DFT results

| compound | space group | system | functional | remark | result |
|---|---|---|---|---|---|
| ThCr2Si2-type BaRu₂As₂ | - | Cu as a dilute alloying solute | DFT-r2SCAN | it replaces Ru | heat of solution at saturation 0.41 eV; change of volume -2.8 Å³ per solute atom |
| Ga2O3 | - | O migration by the vacancy mechanism, β-phase, charge +2 | DFT-r2SCAN | not checked against measurements | migration barrier (one hop, over the third shortest distance, 2.81 Å) 2.00 eV |
| CaCrO4 | I41/amd | N on O's site | DFT-HSE06 | - | transition level above valence band (+3/+2) 0.93 eV; transition level below conduction band (+3/+2) 2.77 eV; transition level above valence band (0/-1) 2.36 eV; transition level below conduction band (0/-1) 1.33 eV |
| Si2N2O | - | C migration by the interstitial mechanism, orthorhombic, charge -2 | RPA+ on r2SCAN's orbitals | this method missed its lab check | migration barrier (along [0 0 1]) 2.07 eV |
| SmScHgTl | F-43m | - | DFT-r2SCAN | - | site moments without 4f moments (Sm) 0.15 μB; site moments without 4f moments (Sc) 0.41 μB; site moments without 4f moments (Hg) 0.04 μB |
| Al1.5Co0.5O3 | R-3c | random alloy | DFT-r2SCAN | - | energy of formation -2.8 eV/atom |
| (114) Ca₂YGa₈ surface | Immm | outermost layer Ga, subsurface Ga, Ga and Ca | DFT-r2SCAN | - | work function 4.0 eV |
| (210) Sc₂Rh₅ZnB₂ surface | P4/mbm | outermost layer Sc, subsurface Sc and Rh₃Zn | DFT-r2SCAN | - | work function 4.1 eV |
| (001) PX-phase PbTiO₃ surface | - | outermost layer PbTiO₃, subsurface PbTiO₃ | DFT-r2SCAN | - | tensile surface stress averaged over directions 0.3 N/m |
| (100) MgPdSi surface | P2₁/c | outermost layer MgSi, subsurface Pd | DFT-r2SCAN | - | tensile surface stress averaged over directions 1.1 N/m |
| monoclinic ZrO₂ | - | complex of a F interstitial and Zr-site Sc (Fᵢ–Sc_Zr) | DFT-HSE06 | Sc_Zr–F_i(0) can rearrange into a lower defect; the host may rearrange around Sc_Zr–F_i(0); Sc_Zr–F_i can rearrange into a lower defect; shallow levels aren't counted | highest stable charge 0 e |
| (011) CsTbSiS₄ surface | P2₁2₁2₁ | outermost layer S (out of 3 S), subsurface half a layer of Tb, S, Si, 2 S (out of 3 S) and Cs, from the bulk band edges | r2SCAN+rVV10 | 4f levels left out | electron affinity 2.8 eV |
| Y2Rh3Pt | R-3m | (0001) surface, ending in half a plane of Pt over Y | DFT-r2SCAN | - | work function 3.2 eV |
| A15 Mo3Al | Pm-3n | Mo migration by the interstitial mechanism, path: the easiest | r2SCAN on a learned potential's paths | - | migration barrier 0.51 eV |
| ordered Sr₀.₂Ca₀.₈O | C2/m | Sr-site Li (LiSr), in the growth that favours it most | r2SCAN with HSE06 band edges | further charges may be stable | formation energy with Fermi level in mid gap -0.14 eV |
| (001) HfPdGe surface | P2₁/m | outermost layer Pd, subsurface Ge and Hf | DFT-r2SCAN | - | tensile surface stress averaged over directions 2.5 N/m |